crystal, system, method, remark, result
pristine Ru(0001), "bis(ethylcyclopentadienyl)ruthenium adsorbed on a full inhibitor layer of ethanethiol (bound by EtSH → C2H5S* + ½ H2; 6.3 per nm²), less one molecule per cell,, 1.57 nm² supercell, gas pressure 10 Pa", transition-state theory on rev-vdW-DF2//r2SCAN+rVV10, not checked against measurements; with estimated vibrations, "log10 of the equilibrium fractional coverage by the intact molecule, ignoring reactions (250 °C) -10.1"
"native oxide of tungsten, modeled as amorphous WO3 with 4.1 OH per nm²", "bis(acetylacetonato)dioxomolybdenum adsorbed, 1.46 nm² supercell, gas pressure 10 Pa", transition-state theory on r2SCAN+rVV10, not checked against measurements; one patch of a glass that a learned potential made, "log10 of the equilibrium fractional coverage by the intact molecule, ignoring reactions (250 °C) -1.8"
amorphous HfO2 with 6.7 OH per nm², "HfI4 adsorbed on a full inhibitor layer of ethanol (bound by EtOH + OH* → C2H5O* + H2O; 5.9 per nm²), 1.19 nm² cell, gas at 10 Pa", transition-state theory on HSE06-D3(BJ)//r2SCAN+rVV10, not checked against measurements; one patch of a glass that a learned potential made; with estimated vibrations, "log10 of the equilibrium fractional coverage by the intact molecule, ignoring reactions (250 °C) -4.5"
a-Si3N4 with an areal density of 4.3 per nm² for NH2 and 4.3 per nm² for NH, "(benzene)(1,3-cyclohexadiene)ruthenium adsorbed, 1.16 nm² supercell, gas pressure 10 Pa", transition-state theory on r2SCAN+rVV10, not checked against measurements; one patch of a glass that a learned potential made; the slab has a lower form, "log10 of the equilibrium fractional coverage by the intact molecule, ignoring reactions (250 °C) -6.1"
"methylated a-SiO2 representing SiOCH, with surface densities of 2.8 nm⁻² for Si-CH3 and 1.4 nm⁻² for OH", "thiophene adsorbed, 1.45 nm² supercell, gas pressure 10 Pa", transition-state theory on HSE06-D3(BJ)//r2SCAN+rVV10, not checked against measurements; one patch of a glass that a learned potential made; the slab may have a lower form, "log10 of the equilibrium fractional coverage by the intact molecule, ignoring reactions (250 °C) -5.9"
hydroxylated m-ZrO2(-111) with 4.5 bridging OH/nm², "MoCl5 adsorbed on a full inhibitor layer of acetic acid (bound by AcOH + OH* → C2H3O2* + H2O; 4.5 per nm²), less one molecule per cell,, 1.33 nm² supercell, gas pressure 10 Pa", transition-state theory on HSE06-D3(BJ)//r2SCAN+rVV10, not checked against measurements; with estimated vibrations, "log10 of the equilibrium fractional coverage by the intact molecule, ignoring reactions (400 °C) -5.6"
bare (100) face of TiN, "tetrakis(dimethylamido)molybdenum adsorbed on a full inhibitor layer of bis(dimethylamino)dimethylsilane (bound by SiMe2(NMe2)2 → SiC4H12N* + C2H6N*; 1.1 per nm²), less one molecule per cell,, 1.78 nm² supercell, gas pressure 10 Pa", transition-state theory on r2SCAN+rVV10, not checked against measurements; with estimated vibrations, "log10 of the equilibrium fractional coverage by the intact molecule, ignoring reactions (250 °C) 0.0"
amorphous TiO2 with 4.1×10¹⁴ OH/cm², "tetrakis(dimethylamido)hafnium adsorbed on a full inhibitor layer of pyridine (bound by pyridine + H* → C5H6N*; 1.4 per nm²), less one molecule per cell,, 1.46 nm² supercell, gas pressure 10 Pa", transition-state theory on HSE06-D3(BJ)//r2SCAN+rVV10, not checked against measurements; one patch of a glass that a learned potential made; with estimated vibrations, "log10 of the equilibrium fractional coverage by the intact molecule, ignoring reactions (250 °C) 0.0"
bare Cu(111), "RuO4 adsorbed on a full inhibitor layer of methanesulfonic acid (bound by MeSO3H → CH3SO3* + ½ H2; 5.4 per nm²), 1.48 nm² cell, gas at 10 Pa", transition-state theory on r2SCAN+rVV10, "not checked against measurements; the adsorbed precursor has a lower state, perhaps behind a barrier; the adsorbed precursor is ionized, so this holds only at about one per cell; the inhibitors move aside, over an unknown barrier; the reference layer relaxed to a lower form; with estimated vibrations", "log10 of the equilibrium fractional coverage by the intact molecule, ignoring reactions (250 °C) -4.9"
pristine Mo(110), "Mo(CO)6 adsorbed on a full inhibitor layer of (dimethylamino)trimethylsilane (bound by SiMe3(NMe2) → SiC5H14N* + ½ H2; 2.0 per nm²), less one molecule per cell,, 1.54 nm² supercell, gas pressure 10 Pa", transition-state theory on optB88-vdW//r2SCAN+rVV10, not checked against measurements; the adsorbed molecule has taken so much charge that it has all but reacted; with estimated vibrations, "log10 of the equilibrium fractional coverage by the intact molecule, ignoring reactions (250 °C) 0.0"
pristine W(110), "MoOCl4 adsorbed on a full inhibitor layer of butylphosphonic acid (bound by BuPO3H2 → PC4H10O3* + ½ H2; 5.4 per nm²), 1.48 nm² supercell, gas pressure 10 Pa", transition-state theory on rev-vdW-DF2//r2SCAN+rVV10, "not checked against measurements; each molecule is taken to wait as the bound ion; the adsorbed precursor is ionized, so this holds only at about one per cell; with estimated vibrations", "log10 of the equilibrium fractional coverage by the intact molecule, ignoring reactions (400 °C) 0.0"
amorphous Al2O3 with 7.2×10¹⁴ OH/cm², "1,3-dimethylimidazol-2-ylidene adsorbed, 1.11 nm² supercell, gas pressure 10 Pa", transition-state theory on rev-vdW-DF2//r2SCAN+rVV10, not checked against measurements; one patch of a glass that a learned potential made; the slab has a lower form, "log10 of the equilibrium fractional coverage by the intact molecule, ignoring reactions (250 °C) 0.0"
amorphous Ta2O5 with 4.7 OH per nm², "MoO2Cl2 adsorbed on a full inhibitor layer of (dimethylamino)trimethylsilane (bound by SiMe3(NMe2) + H* → SiC3H9* + C2H7N; 3.9 per nm²), less one molecule per cell,, 1.27 nm² cell, gas at 10 Pa", transition-state theory on optB88-vdW//r2SCAN+rVV10, not checked against measurements; one patch of a glass that a learned potential made; the slab has a lower form; with estimated vibrations, "log10 of the equilibrium fractional coverage by the intact molecule, ignoring reactions (400 °C) -7.3"